Simulation summary

Within LAK, ordered Ba0.5Ca0.5Au [No. 123] is found to have a formation energy from the elements of -0.84 eV per atom. Within HSE06 hybrid DFT, TaSnK2O6 [No. 225] is found to have a theoretical electronic band gap of 0.00 eV. Within r2SCAN meta-GGA, tungsten dinitride [No. 227] (+2.4% (001) biaxial strain) (remark: without LO-TO splitting) is found to have a maximum zone-center phonon frequency (no LO-TO splitting) of 1226 1/cm. Rh3IrMo4 [No. 139] was studied in PET-OMAD-S (machine-learned potential), where its formation energy from the elements equals -0.22 eV per atom. Within SG4, ordered Ba0.5Ca0.5As [No. 187] is found to have a stiffness matrix element C44 of 29.15 GPa, a Hill-averaged Poisson ratio of 0.261, a longitudinal wave speed cL in a polycrystal of 4.102 km/s, a polycrystalline transverse sound velocity of 2.332 km/s and an elastic Debye temperature θD of 247.4 K. Within r2SCAN meta-GGA, L21 AlCu2Ti (-1.5% [110] uniaxial strain) is found to have a lowest optical phonon frequency at Γ (imaginary shown as negative) of 142.5 1/cm. Mo2ZrSiC4 [No. 156] was studied in r2SCAN meta-GGA, where its formation energy from the elements equals 0.02 eV per atom. Within r2SCAN meta-GGA, ordered InP0.5As0.5 [No. 156] (lattice parameters set to In2PSb values) (remark: without LO-TO splitting) is found to have a maximum zone-center phonon frequency (no LO-TO splitting) of 284 1/cm. Within PET-OMAD-S (machine-learned potential), SnHfO3 [R3m] (-1.5% biaxial strain in the (0001) plane) is found to have an energy difference ΔE with respect to the unstrained lattice of 5.873 meV per atom and a mean biaxial stress (tension positive) of -4.452 GPa. Within optB86b-vdW, GaAcF6 [No. 166] (at p = 8 GPa) is found to have an atomic volume of 12.1 Å³ per atom. Within HSE06 hybrid DFT, CsRbLi2Zn2O4 [C222] (remark: doubtful: it includes the strain energy of another functional's geometry) is found to have an energy of mixing ΔE_mix (reference states: RbLiZnO2 and CsLiZnO2, both in space group I-4m2) of 1.180 meV per atom. Within HSE06 hybrid DFT, ReV2 [No. 164] (remark: doubtful: it includes the strain energy of another functional's geometry) is found to have a formation energy from the elements of -0.44 eV per atom. Al2In3As3Sb2 [No. 160] was studied in HSE06 hybrid DFT, where its formation energy from the elements equals -0.33 eV per atom. TaTlF6 [No. 166] was studied in HSE06 hybrid DFT, where its length of lattice vector a equals 7.908 angstrom, its volumetric mass density equals 5.566 g/cm^3 and its ⟨dNN⟩ equals 2.045 angstrom. Within r2SCAN meta-GGA, MgB2GeN4 [No. 121] (+1.2% [100] uniaxial strain) is found to have an atomic volume of 8.5 Å³ per atom. Within r2SCAN meta-GGA, Pb2TlRbCl6 [No. 146] is found to have an atomic volume of 34.2 Å³ per atom. CdIn2GeO6 [R-3] was studied in DFT (PBEsol), where its bulk modulus B0 equals 143 GPa. Sc2SeP [R3m] was studied in DFT (PBEsol), where its electronic density of states near the Fermi level (within about 0.2 eV) equals 0.515 states/eV per atom, its Fermi velocity averaged over the Fermi surface equals 3.552 10⁵ m/s, its GH equals 61.89 GPa, its Young's modulus (Voigt–Reuss–Hill average) equals 152.5 GPa, its stiffness matrix element C11 equals 166.4 GPa and its stiffness matrix element C12 equals 52.59 GPa. Mg3CdSe4 [R-3m] was studied in BEEF-vdW, where its atomic volume equals 21.9 Å³ per atom. Within WC, GaZnBa [No. 187] is found to have an atomic volume of 27.7 Å³ per atom. HfHgCl6 [No. 148] (+1.5% [0001] uniaxial strain) was studied in DFT (PBEsol), where its lowest optical phonon frequency at Γ (imaginary shown as negative) equals 41.64 1/cm, its ε∞ (isotropic average) equals 4.623, its static refractive index n(0) averaged over directions equals 2.150 and its Δn (ne − no) equals 0.087. Within PET-MAD-S 1.6 (machine-learned potential), ordered AlAs0.5Sb0.5 [No. 122] is found to have a lowest optical phonon frequency at Γ (imaginary shown as negative) of 78.09 1/cm, a κl,avg (300 K) of 31.20 W/(m K), a phonon thermal conductivity κph in the plane normal to c at 300 K of 31.89 W/(m K), a lattice thermal conductivity κL along c at 300 K of 29.81 W/(m K) and an average lattice thermal conductivity of the isotopically pure crystal at 300 K of 31.72 W/(m K). KRb3Sr4Bi4 [I4mm] (+3.6% biaxial strain in the (001) plane) was studied in r2SCAN meta-GGA, where its energy difference ΔE with respect to the unstrained lattice equals 7.460 meV per atom and its mean biaxial stress (tension positive) equals 0.652 GPa. Within DFT-LDA, TlLi5O4 [No. 10] is found to have a theoretical electronic band gap of 1.95 eV.